DFT results

Hf₂Ti₃SiCN₃ in No. 44; PBE; formation energy per atom: -1.28 eV atom⁻¹
ScTaBO in No. 187; TPSS (remark: doubtful: it includes the strain energy of another functional's geometry); formation energy per atom: -1.24 eV atom⁻¹
PbZnSnS₄ in No. 160; PBE+D3(BJ); formation energy per atom: -0.48 eV atom⁻¹
Fe₃Co₃Zn₂C₂ in No. 99; SevenNet-l3i5 (machine-learned potential); formation energy per atom: -0.06 eV atom⁻¹
Gd₂CoSi₂ in No. 12; PBE+U; formation energy per atom: -0.71 eV atom⁻¹
CoPtPAs in No. 25; TPSS (remark: doubtful: it includes the strain energy of another functional's geometry); formation energy per atom: -0.19 eV atom⁻¹
Au₂AgIn in No. 25; PBEsol; formation energy per atom: -0.13 eV atom⁻¹
MgCdWGeO₆ in No. 146; PBEsol; formation energy per atom: -1.88 eV atom⁻¹
Ca₂TiNiO₆ in No. 123; PBEsol; formation energy per atom: -2.43 eV atom⁻¹
Zn₄SSe₃ in No. 123; LDA (remark: doubtful: it includes the strain energy of another functional's geometry); formation energy per atom: -0.47 eV atom⁻¹
Ga₄TeSe₂S in No. 156; PET-OMat-S+D3(BJ) (machine-learned potential); formation energy per atom: -0.50 eV atom⁻¹
LuPtBi in P-43m; r2SCAN (remark: doubtful: it includes the strain energy of another functional's geometry); formation energy per atom: -0.88 eV atom⁻¹
TaSiC₂ in No. 156; PBE; formation energy per atom: 0.07 eV atom⁻¹
RuAsP in No. 31; PET-MAD-S 1.6+D3(BJ) (machine-learned potential); formation energy per atom: -0.60 eV atom⁻¹
WVS2Se2 in P3m1; PBE (remark: doubtful: it includes the strain energy of another functional's geometry); formation energy per atom: -0.75 eV atom⁻¹
TaNbTiN₃ in No. 190; LDA (remark: doubtful: it includes the strain energy of another functional's geometry); formation energy per atom: -1.71 eV atom⁻¹
HfSiC₂ in No. 156; MACE-MPA-0 (machine-learned potential); formation energy per atom: -0.11 eV atom⁻¹
Na₄Ag₂Co₃O₆ in No. 15; PBE+U; formation energy per atom: -1.16 eV atom⁻¹
aurous sulfate in No. 70; LDA (remark: doubtful: it includes the strain energy of another functional's geometry); formation energy per atom: -0.81 eV atom⁻¹
Ag₄SbAs in No. 99; PET-MAD-S 1.6 (machine-learned potential); formation energy per atom: 0.15 eV atom⁻¹
TlInAsBr in No. 69; LDA; formation energy per atom: -0.36 eV atom⁻¹
Cd₄HgSe₅ in No. 82; PBE; formation energy per atom: -0.58 eV atom⁻¹
Dy₂MnFe₄Ge₈ in No. 164; PBE; formation energy per atom: -0.24 eV atom⁻¹
ScCdInO4 in Imma; LDA (remark: doubtful: it includes the strain energy of another functional's geometry); formation energy per atom: -2.48 eV atom⁻¹
Mg₂Sn₂GeO₈ in No. 12; r2SCAN; formation energy per atom: -2.14 eV atom⁻¹
InGaBi₂ in No. 156; PET-OMat-S (machine-learned potential); formation energy per atom: 0.05 eV atom⁻¹
LiGaO2 in Imma; MACE-MPA-0 (machine-learned potential); formation energy per atom: -2.01 eV atom⁻¹
ZnSiBi2 in P4/mmm; MACE-MPA-0 (machine-learned potential); formation energy per atom: 0.37 eV atom⁻¹
TaMoW₂CN₃ in No. 156; PBEsol (remark: doubtful: it includes the strain energy of another functional's geometry); formation energy per atom: -0.58 eV atom⁻¹
SnReS₃Se in No. 156; PBE (remark: doubtful: it includes the strain energy of another functional's geometry); formation energy per atom: -0.12 eV atom⁻¹
AuAlTe₂ in No. 164; optB88-vdW; formation energy per atom: -0.09 eV atom⁻¹
InB₃N₃P in No. 156; SevenNet-0 (machine-learned potential) (remark: doubtful: it includes the strain energy of another functional's geometry); formation energy per atom: 0.25 eV atom⁻¹